1. orthorhombic BCNb2 in Cmcm: r2SCAN+rVV10 net magnetic moment 0.0 μB per atom
2. rhombohedral La7O30Ta3W4 in R3: r2SCAN+rVV10 net magnetic moment 0.0 μB per atom
3. LiCa26O27 in Fm-3m: r²SCAN net magnetic moment 0.0 μB per atom
4. Sr2In3Al in P3m1: r²SCAN net magnetic moment 0.0 μB per atom